Computed values

| Crystal | Space group | System | measured | Functional | Remark | Result |
|---|---|---|---|---|---|---|
| titanium tantalum niobium carbide (Ti₂TaNbC₄) | P2/m | neutral V_{Ti} defect (site 2 of 2), 32-atom cell | - | PBE | - | average outward relaxation of the first-neighbor shell around the defect 0.054 angstrom; maximum host-atom displacement 0.105 angstrom |
| AuPb₂Sn₂ intermetallic | Aea2 | (100) face, 6.9 Å film | - | PBE | - | electron work function 3.78 eV |
| AgInSSe(112̄0) surface | R3m | 3.8 Å film | - | LDA | - | electron affinity 3.57 eV |
| PtPdGeSi | P21/m | Bi substituting for Ge, 1 in 8 | - | PBE | - | substitution energy E_sub 1.21 eV |
| ordered W₀.₅Mo₀.₅O₃ | Pm | neutral V_{O} defect (site 6 of 6), 32-atom cell | - | r²SCAN+rVV10 | - | calculated largest spacing between adjacent energy levels near the Fermi level 0.983 eV; calculated ε(lowest unoccupied) − ε(highest occupied) 0.000 eV |
| Mg2Zn2S3Te | Amm2 | - | - | PBEsol | - | m_e* 0.19 mₑ |
| Au₂Ag intermetallic | P3̄m1 | (0001) face, 21.1 Å film | - | PBEsol | - | surface energy γ 0.87 J m⁻² |
| ordered CdS₀.₆₂₅Se₀.₃₇₅ | P3m1 | Br_{S} defect (site 3 of 5), 1 in 15 | - | r²SCAN+D4 | doubtful: it includes the strain energy of another functional's geometry | substitution energy E_sub 0.87 eV |
| LaBi₂O₄Br | P4/mmm | Sn_{Bi} defect, 25% Sn | - | PBE | doubtful | net spin magnetization integrated over the cell 0.367 μB; highest spin moment of any atom 0.120 μB |
| Cs2BaHfS4 | P-3m1 | K substituting for Ba, 1 in 4 | - | WC | - | density of states within about 0.4 eV of the Fermi energy 0.741 states/eV per atom |
| iridium silver silicide (IrAgSi₂) | Pmn2₁ | (100) face, 7.1 Å film | - | PBEsol | - | average nearest-neighbor distance ⟨d_NN⟩ 2.377 angstrom; geometric slab thickness excluding atomic radii 5.708 angstrom; smallest interatomic separation 2.298 angstrom |
| Co3Cu | Pm-3m | - | - | PBE | - | mass per unit volume 8.860 g/cm3; average nearest-neighbor distance ⟨d_NN⟩ 2.516 angstrom; length of lattice vector a 3.558 angstrom; average nearest-neighbor distance around Co (CN = 12) 2.516 angstrom; average nearest-neighbor distance around Cu (CN = 12) 2.516 angstrom |
| barium zirconium tin oxide (Ba₂ZrSnO₆) | Fm3̄m | Cl_{O} defect, 1 in 24 | - | r²SCAN+rVV10 | doubtful: it includes the strain energy of another functional's geometry | substitution energy E_sub 5.88 eV |
| manganese phosphide (Mn₂P) | P6̄2m | (101̄0) face, 20.8 Å film | - | PBEsol | - | density of states within about 0.2 eV of the Fermi energy 0.874 states/eV per atom; near-E_F spin polarization 23.26 %; highest spin moment of any atom 2.505 μB |
| indium aluminum arsenide (In₂AlAs₃) | P3m1 | (112̄0) face, 4.3 Å film | - | PBE | - | surface energy γ 0.40 J m⁻² |
| In5AlSb6 | Cm | Cd substituting for In (site 1 of 5), 20% Cd | - | PBE | - | length of lattice vector a 20.46 angstrom; unit cell dimension b 4.593 angstrom; c-axis lattice parameter 9.204 angstrom; average nearest-neighbor distance at the 4-coordinate dopant site 2.838 angstrom; lattice volume change on a per-atom basis -0.872 % |
| CdZnGe₂O₆ | R3 | - | - | PBE | - | atomic volume 11.2 Å^3/atom |
| ordered In₀.₇₅Ga₀.₂₅Se | P3m1 | neutral Ga_{In} defect (site 3 of 3), 32-atom cell, from the pure elements | - | PBE+D3(BJ) | - | defect formation energy -0.12 eV |
| titanium vanadium oxide (TiVO₄) | Cmmm | neutral Va_{Ti} defect, 24-atom cell | - | PBEsol | - | average outward relaxation of the first-neighbor shell around the defect 0.174 angstrom; maximum host-atom displacement 0.232 angstrom |
| indium aluminum nitride (In₂AlN₃) | P3m1 | neutral V_{N} defect (next to 3 Al and 1 In), 24-atom cell | - | r2SCAN | - | average outward relaxation of the first-neighbor shell around the defect 0.043 angstrom; maximum host-atom displacement 0.326 angstrom |
| tantalum tungsten selenide (TaWSe₄) | C2/m | 2D sheet, 1 layer | - | LDA | - | electron work function 5.59 eV |
| ordered Si₁.₅Ge₀.₅C | P2₁ | As_{Ge} defect, 1 in 4 | - | r2SCAN | - | substitution energy E_sub 0.25 eV |
| rubidium copper telluride (RbCuTe) | P4/nmm | Zn_{Cu} defect, under +1% of biaxial strain in the (001) plane, 25% Zn | - | PBE | doubtful | net spin magnetization integrated over the cell 0.275 μB; highest spin moment of any atom 0.052 μB |
| ZrTiP₂Cl₂ | Pm | 2D sheet, 2 layers | - | rVV10 | doubtful | ionisation energy 6.51 eV |
| hexagonal GaS | - | under +1% of biaxial strain in the (0001) plane | unstrained GaS (P63/mmc): band gap 2.5 eV | PBE+D3 | - | calculated largest spacing between adjacent energy levels near the Fermi level 1.434 eV; calculated ε(lowest unoccupied) − ε(highest occupied) 1.434 eV |
| magnesium manganese oxide (Mg₃MnO₄) | C2/m | neutral V_{O} defect (next to 5 Mg and 1 Mn), 32-atom cell | - | PBEsol | - | average outward relaxation of the first-neighbor shell around the defect 0.003 angstrom; maximum host-atom displacement 0.111 angstrom |
| YAlO3 | R-3c | (11-20) surface, 5.3 Å film | - | LDA | - | ionisation energy 6.61 eV |
| LaYB6C6 | R3m | - | - | LDA | doubtful: it includes the strain energy of another functional's geometry | enthalpy of formation -0.08 eV atom⁻¹ |
| TlGaPAs(112̄0) surface | R3m | 8.3 Å film | - | HSE06 | - | calculated minimum vertical band gap 1.465 eV |
| Zr4Al2CN | P-3m1 | - | - | SCAN | - | density of states within about 0.4 eV of the Fermi energy 0.351 states/eV per atom |
| rubidium potassium chloride (RbK₅Cl₆) | C2/m | (010) face, 20.0 Å film | - | PBEsol | - | electron affinity 1.42 eV |
| manganese nickel silicide (Mn₂NiSi) | I4̄m2 | (100) face, 5.4 Å film | - | PBEsol | doubtful | average nearest-neighbor distance ⟨d_NN⟩ 2.384 angstrom; geometric slab thickness excluding atomic radii 4.042 angstrom; smallest interatomic separation 2.321 angstrom |